First-principles data

* antifluorite dipotassium selenide in Fm-3m: r²SCAN isotropic aggregate VP 3.571 km/s, transverse elastic wave velocity in the polycrystal 1.939 km/s, θD from elastic constants 191.9 K